First-principles data

Compound; Symmetry; Case; Method; Minimum B–Te interatomic distance in charge state +5 [Å]; Boron displacement from the lattice site in the +5 charge state [Å]; Minimum B–Te interatomic distance in charge state +1 [Å]; Boron displacement from the lattice site in the +1 charge state [Å]; Minimum B–Bi interatomic distance in charge state -3 [Å]; Boron displacement from the lattice site in the -3 charge state [Å]
Bi3SbTe6; R-3m, no. 166; B incorporated on the Te sublattice, chemically ordered alloy, 3a site, 6 Bi neighbors, mean bond length 3.26 Å; DD-RSH-CAM; 2.28; 5.04; 2.30; 5.11; 2.70; 0.00